Computed values

According to r2SCAN, by a search for non-collinear orders, Mn3Al2Ge (Cmmm) has a net magnetisation with non-collinear spins allowed of 0.00 μB per formula unit. According to r2SCAN, by a search for non-collinear orders, h-dysprosium manganite (remark: 4f moments left out) has a net magnetisation with non-collinear spins allowed of 0.00 μB per formula unit. According to r2SCAN, by a search for non-collinear orders, Mn3Ni (P63/mmc) has a net magnetisation with non-collinear spins allowed of 0.00 μB per formula unit. According to r2SCAN+U, by a search for non-collinear orders, dinickel orthosilicate spinel has a net magnetisation with non-collinear spins allowed of 0.00 μB per formula unit. At the r2SCAN, by a search for non-collinear orders level, intermetallic CoRu (Pmma) shows a net magnetisation with non-collinear spins allowed of 0.00 μB per formula unit. According to r2SCAN, by a search for non-collinear orders, intermetallic Ta$_{2}$Mn$_{3}$Ir (R-3m) has a net magnetisation with non-collinear spins allowed of 0.00 μB per formula unit.